## CH₂CH(a) → CH₂(a) + CH(a) on the rhodium (100) surface
r2SCAN+rVV10//rev-vdW-DF2 results
remark: the same calculation in rev-vdW-DF2 missed its lab check
activation barrier from the adsorbed reactant: 1.09 eV

## N₂H₄(ads) → NH₂NH(ads) + H(ads) on Ru(0001) with 2.0 nm⁻² of preadsorbed trimethylenemethane, 1.02 nm² cell, tmm: trimethylenemethane
RPBE//rev-vdW-DF2 results
activation barrier from the adsorbed reactant: 0.84 eV
reverse activation barrier from the separately adsorbed products: 1.60 eV
energy of the transition state less that on the clean surface, both relative to the gas: 0.44 eV